Calculated properties

Within r2SCAN+rVV10, a surface N atom (bonded to 3 Ga, and to Si of the adsorbate; 0.2 Å above the adsorbate-free surface's top heavy atom) beside reacted SiMe3Cl (split into C2H6ClSi (on Ga and N) and CH3 (on Ga)) on bare (10-10) face of GaN (coverage 1.01 per nm²) (remark: other products may be lower) is found to have a smallest bond length d(N–Ga) of 2.00 Å, a longest N-Ga bond distance of 2.07 Å and a length of the N-Si bond to the adsorbed species of 1.73 Å.